Bi3GaP4 in Pm (on the lattice of In3GaP4) was studied in HSE06, where its density of states within about 0.2 eV of the Fermi energy equals 0.266 states/eV per atom.